## Pt2 Si2 Ti1 Zr1 (P-4m2, #115)
HSE06 results
formation energy: -1.15 eV per atom